| crystal | space group | system | functional | defect formation enthalpy ΔH_f [eV] |
|---|---|---|---|---|
| yttrium scandium indium nitride (YSc2In2N5) | R-3m, No. 166 | point defect V_N (q = 0) (next to 6 Sc), 30-atom simulation cell, with respect to the elemental phases | SevenNet-l3i5+D3(BJ) (machine-learned potential) | 4.16 |
| MgZnSiO4 | Imma | neutral Si-on-Mg antisite, 28-atom cell, from the pure elements | r²SCAN | 5.31 |